Crystal  System  Theory  Remark  Result
surface-hydroxylated (0001) α-Al2O3 (areal density of bridging OH = 15.3 nm⁻²)  C atom (in a molecule with no bond to the surface; bonded to 2 O and C) of intact adsorbed tBuCOOH, coverage 0.73 per nm²  r2SCAN ΔSCF on r2SCAN+rVV10 geometries  less sure, as electrons probably drifted into a level that the hole pulls down  BE(C 1s) relative to E_vac of the surface prior to adsorption (single-line experimental calibration) 293.11 eV
wurtzite CdSe (P63mc) with In on 6.25% of the Cd sites (1.1×10²¹ cm⁻³)  periodic array of neutral dopants, at the undoped r2SCAN+rVV10 lattice, no spin-orbit coupling  HSE06 on r2SCAN geometries  not checked against measurements  mean energy of the In s level in the conduction band (above the valence band edge) 2.85 eV; bottom of the In s level in the conduction band (above the valence band edge) 2.85 eV; top of the In s level in the conduction band (above the valence band edge) 2.85 eV; filling of the In s level in the conduction band 0.0 %; share on In of the In s level in the conduction band 37 %